Q: What does DFT-r2SCAN give for MgFeCo<sub>2</sub> in R3m?
A: The largest site-resolved magnetic moment is 2.76 μB, the saturation magnetisation μ_0M_s is 1.29 T, the magnitude of the spin polarization at the Fermi level is 56 % and the energy of the lowest non-ferromagnetic order relative to the ferromagnetic state is 43 meV per magnetic atom.

Task: estimate the r2SCAN+U result for LiMn<sub>2</sub>O<sub>4</sub> in P2<sub>1</sub>3.
Answer: modulus of rigidity (G) 60 GPa and tensile modulus 157 GPa
In the lab, LiMn2O4 (phase not stated) shows a Young's modulus of 95.73 GPa (polycrystal, highly (111)-oriented wafer).

Q: What does r2SCAN+rVV10 give for GeMoSe<sub>5</sub> in P2<sub>1</sub>/c?
A: The net spin moment is 0.0 μ_B/atom.

Q: What does DFT-r2SCAN give for SrZr<sub>2</sub>VN<sub>5</sub> in Pnma?
A: The average volume per atom is 12 Å³/atom.

Task: estimate the r2SCAN+D4 result for Bi2GeSe4 in R-3m.
Answer: net spin moment 0.0 μ_B/atom

Q: What does r2SCAN+rVV10 give for La<sub>2</sub>BiS<sub>5</sub> in P2<sub>1</sub>/c?
A: The net spin moment is 0.0 μ_B/atom.

Task: estimate the DFT-r2SCAN result for SrCe<sub>5</sub>Ni<sub>3</sub> in P4/mmm (remark: the magnetic order is undecided).
Answer: largest site-resolved magnetic moment 0.96 μB, saturation magnetisation μ_0M_s 0.00 T, magnitude of the spin polarization at the Fermi level 0.00 % and energy of the lowest non-ferromagnetic order relative to the ferromagnetic state -1 meV per magnetic atom

Q: What does r2SCAN+rVV10 give for PbSiH<sub>3</sub> in P-3m1?
A: The average volume per atom is 20 Å³/atom.